r2SCAN run on wurtzite Al0.75Sc0.25N containing 8.33 at.% gallium relative to total cations, (0001) layer, -2% biaxial strain, one quasi-random Al32Sc12Ga4N48 structure, lowest polarization-inversion path found with no constraint on the path, 48 formula units (remark: not checked against measurements) finished: activation barrier for ferroelectric switching = 81.4 meV per formula unit
HSE06 run on quartz (SiO2) [#154], Se substitutional on O, charge -1, spin 1/2, about C1 symmetry, nucleus: O with 2 Si at 1.60 to 1.62 Å, 4.09 Å from the atom with the most spin (remark: this charge is never the stable one) finished: ¹⁷O A-tensor eigenvalue of smallest magnitude = -6.52 MHz, intermediate-magnitude principal value of the ¹⁷O hyperfine tensor = -6.65 MHz, largest-magnitude principal value of the ¹⁷O hyperfine tensor = -8.31 MHz, core correction A1c to the ¹⁷O Fermi-contact hyperfine coupling = 0.24 MHz
r2SCAN+rVV10 run on biaxially strained GaN(10-10) (−3.0% in plane, otherwise clean), reaction H* + H* → H2(g) (recombinative desorption) at two bonded surface atoms (Ga-H and N-H), slab model with a 1.24 nm² lateral cell (remark: not checked against measurements) finished: reaction energy including product desorption = 2.01 eV, energy of reaction to the adsorbed products (desorption not included) = 1.82 eV, E_des (product) = 0.19 eV
DD-PBE0 on HSE06 geometries run on diamond cubic Si [Fd-3m], Mn on Si's site, charge 0, spin 3/2, about C3v symmetry, nucleus: Si with 4 Si at 2.33 to 2.36 Å, 3.85 Å from the atom with the most spin, mean of 3 alike (remark: may be spin-contaminated; the isotropic part lacks core polarization) finished: ²⁹Si isotropic hyperfine coupling constant = -3.52 MHz, axial component b of the ²⁹Si hyperfine tensor (A∥ = a + 2b) = -0.29 MHz
rev-vdW-DF2 run on Al(CH3)2_ads + MoO2I2_ads → Al(CH3)2I_ads + MoO2I_ads over Mo(321) (remark: this method puts whole depositions too far uphill) finished: ΔE_rxn (species adsorbed separately) = 0.47 eV
r2SCAN run on a-InGaZnO4 model prepared by cooling at 270 K/ps, O atom (bonded to 2 In and 1 Ga at 1.85 to 2.14 Å) (the lower in coupling of 2 such), melt-quench model no. 5, without defects (remark: such values missed their lab check; a learned potential made the glass) finished: oxygen-17 quadrupolar coupling C_Q = 4.25 MHz, asymmetry ηQ of the quadrupole coupling tensor = 0.77
r2SCAN run on fcc Ir [#225], substitutional W impurity (remark: the same calculation in PBEsol missed its lab check) finished: isotropic elastic dipole (positive for lattice expansion) = 3.2 eV
transition-state theory on rev-vdW-DF2//r2SCAN+rVV10 run on bare Ru(0001), reaction HfCp(NMe2)3 → Hf(C5H5)(NMe2)2* + NMe2* (HfCp(NMe2)3 = (cyclopentadienyl)tris(dimethylamido)hafnium) at a full inhibitor layer of isopropanol (bound by iPrOH → C3H7O* + ½ H2; 3.8 per nm²), 1.57 nm² cell, gas at 10 Pa (remark: not checked against measurements; from a constrained structure, not a true saddle; the inhibitors move aside, over an unknown barrier; with estimated vibrations) finished: log10 of the forward rate constant from the adsorbed state (s⁻¹) at 250 °C = -16.7
binary-encounter-Bethe (BEB) theory on Hartree-Fock orbitals with an ωB97M-V threshold run on gaseous TaF4(NHtBu), name: (tert-butylamido)tetrafluorotantalum (remark: not checked against measurements; Hartree-Fock's electronic state may differ from DFT's) finished: maximum total EI cross section = 18.3 Å², electron energy E_max at peak ionization cross section = 95 eV
r2SCAN with HSE06 band edges run on monoclinic HfO2 [#14], Ar interstitial, chemical potentials referenced to the elemental phases (remark: a lower state may be missing; not checked against measurements) finished: formation energy (EF = Eg/2) = 6.80 eV, q minimizing the formation energy E_f(q) at EF = Eg/2 above the VBM = 0.00 e
RPBE//r2SCAN+rVV10 run on otherwise H-covered 4H-SiC(0001), reaction SiHCl3(g) → SiCl3* + H* (dissociative adsorption) at two neighbouring top atoms (bare Si and bare Si), 0.98 nm² cell (remark: r2SCAN+rVV10 missed its lab check on barriers; a barrierless path may exist; a spin crossing wasn't calculated; its electronic state is in doubt) finished: forward reaction barrier from the adsorbed state = 0.20 eV, TS energy vs. separated reactants = 0.38 eV, energy barrier of the reverse step = 2.08 eV, effective energy barrier (largest climb from any state to any later state on the path) = 0.38 eV
r2SCAN-D4//ωB97X-D3(BJ) run on gas-phase dissociation SnH3(vinyl) → SnH3 + C2H3 (remark: not checked against measurements) finished: bond dissociation energy (BDE) at 0 K = 2.94 eV
optB88-vdW//rev-vdW-DF2 run on SiI2/TaSi2(10-12) (Si-terminated) (remark: the same calculation in rev-vdW-DF2 missed its lab check; some starts fell apart, so it may be short-lived) finished: adsorption energy E_ads (negative = bound) = -2.19 eV, formation energy relative to HI(g), SiH4(g) and H2(g) = -2.31 eV
HSE06 run on diamond-cubic Ge [Fd-3m], interstitial N finished: nearest-neighbor N-Ge distance (charge state -1) = 1.76 Å
r2SCAN with semicore states run on amorphous InZnO_x (In/Zn = 1/3), O atom (bonded to 3 In and 1 Zn at 2.04 to 2.26 Å), melt-quench model no. 4, without defects (remark: such values missed their lab check; a learned potential made the glass) finished: oxygen-17 quadrupolar coupling C_Q = 2.48 MHz
HSE06 ΔSCF on r2SCAN+rVV10 geometries run on bare, unpassivated (10-10) AlN, F atom (bonded to Al of the surface; F-surface Al 1.67 Å; one of 2 alike) of reacted NF3 (split into N (on N) and 3 × F (on Al)), θ = 1.08 nm⁻² (remark: not checked against measurements; other products may be lower) finished: F 1s CLS vs. N-bonded F in gas-phase NF3 = -6.00 eV